Compound, Symmetry, Case, experiment, Theory, Remark, Net magnetic moment [μB per atom]
Co3GeAl2, "P4/mmm, No. 123", -, -, PBEsol+SOC, -, 0.2
LaTi2Ga2, "I4/mmm, No. 139", fixed LaSc2Ga2 cell, -, HSE06, -, 0.6
CoPtNi4, "P2/m, No. 10", -, -, PBEsol, doubtful: it relaxed to a cell whose proportions differ from the given one's by over 8%, 0.8
Mn2Fe4Al3Sn3, "Imm2, No. 44", -, -, PBEsol, -, 0.9
Ni2MnCu, "C2/c, No. 15", -, -, MVS, not the ground state, 1.3
VTi2S3Se3, "P3m1, No. 156", -, -, HISS, -, 0.1
MgCo, "P4/mmm, No. 123", -, -, r2SCAN, -, 0.6
Ba2OsInO6, "Fm-3m, No. 225", -, -, HSEsol, not the ground state, 0.3
Rh7Co, "Fm-3m, No. 225", -, -, SCAN+rVV10, not the ground state, 0.4
hexagonal iron germanide, "P6/mmm, No. 191", -, "FeGe (B20, P213): saturation moment per atom = 0.5 μB (bulk, field-saturated helimagnet)", HISS, -, 1.4
Cr2Pt3, "I4/mmm, No. 139", -, -, r2SCAN+SOC, doubtful, 1.1
NaMnSb, "P4/nmm, No. 129", -, -, HSE06, -, 0.0
ScMn2Si2, "I4/mmm, No. 139", -, -, HSE06, -, 1.5
CoMn3B2, "Fmm2, No. 42", fixed PdMn3B2 cell, -, optB86b-vdW, -, 1.3
Zr4CoAg, "P4/mmm, No. 123", -, -, WC, -, 0.1
Co4Al3Ge, P4/mmm, "-3% biaxial strain in the (001) plane, other dimensions held", -, PBEsol+SOC, -, 0.1
Tl2VF6, "Fm-3m, No. 225", uniaxial strain ε = +1.6% along [111], -, PBEsol, -, 0.1
Co4Ni, "Immm, No. 71", +1.2% (100) biaxial strain, -, MS0, -, 1.6
CuO2F6, P-1, at 1 GPa, -, rVV10, -, 0.1
iron disilicide (FeSi2), "Fmmm, No. 69", -, -, PBEsol+SOC, -, 0.0
Mn2CoZn, "P4mm, No. 99", under 5 GPa pressure, -, HSE12s, -, 2.7
MnFeInGa, "Pmmm, No. 47", -3% (010) biaxial strain, -, HSE06, -, 1.7
L10 PtMn, -, uniaxial strain ε = +0.8% along [001], -, rev-vdW-DF2, -, 0.0
NbReSeTe3, P3m1, -, -, LDA, "doubtful: a missing or small moment may come from starting with too little spin, or none", 0.0